Simulation summary

1. Li5MgSbTe2 (P3m1), (11-20) face: r2SCAN+rVV10 surface energy σ 0.5 J m-2
2. Pt2Al3Si (Pn-3m), (2 2 1) face: r²SCAN surface energy σ 1.5 J m-2
3. Al2V3O6 (C2/m), (1 1 -1) face: r2SCAN+U surface energy σ 1.5 J m-2
4. Ti2W8Mn5 (P42/mnm), (2 0 1) face: r²SCAN surface energy σ 3.1 J m-2
5. Mn2NiCu (I4/mmm), (1 0 1) face: r²SCAN surface energy σ 2.1 J m-2
6. VO (P63/mmc), (10-12) face: r²SCAN surface energy σ 1.9 J m-2
7. MnFe2PtB2 (I41md), (1 1 6) face: r²SCAN surface energy σ 2.1 J m-2
8. Na6Cd2O2(O2)3 (R3m), (11-20) face: r2SCAN+rVV10 (remark: perhaps lowered by a distortion) surface energy σ 0.9 J m-2
9. CoB (R-3m), (0001) face, no spin: r²SCAN surface energy σ 2.4 J m-2
10. ThMn2GaSi (I4mm), (103) surface: r²SCAN surface energy σ 1.4 J m-2
11. CaBi2O6 (P-31m), (2-1-11) face: r²SCAN surface energy σ 0.8 J m-2
12. MoP2S2 (P3m1), (11-20) face: r2SCAN+rVV10 surface energy σ 1.6 J m-2
13. Cs3LiSr6Si16 (I-42d), (1 0 0) face: r²SCAN (remark: perhaps lowered by a distortion) surface energy σ 0.4 J m-2
14. Mn4Pt2Zn2C (P4/mmm), (111) surface: r²SCAN (remark: perhaps lowered by a distortion) surface energy σ 1.7 J m-2
15. NbV2Ga (Fm-3m), (210) surface: r²SCAN surface energy σ 2.5 J m-2
16. KAg(NO3)F (P212121), (1 1 1) face: r²SCAN surface energy σ 0.2 J m-2
17. Ru2P (Fm-3m), (1 0 0) face: r²SCAN surface energy σ 1.8 J m-2
18. CsAgSn2 (Fd-3m), (2 1 0) face: r²SCAN (remark: perhaps lowered by a distortion) surface energy σ 0.3 J m-2
19. Ca4P2Te (I-42d), (3 2 1) face: r²SCAN surface energy σ 0.7 J m-2
20. BaCa2MnPHF4 (P4/nmm), (1 0 1) face: r²SCAN surface energy σ 0.7 J m-2
21. Zr3N (P-31m), (10-10) face: r²SCAN surface energy σ 1.9 J m-2
22. MgAu (I41/amd), (1 1 6) face: r²SCAN surface energy σ 1.0 J m-2
23. VW4Si3 (I4/mcm), (1 1 0) face: r²SCAN surface energy σ 2.3 J m-2
24. ZrNbFe2Co2AlSn (P-4m2), (1 0 2) face: r2SCAN+rVV10 surface energy σ 2.4 J m-2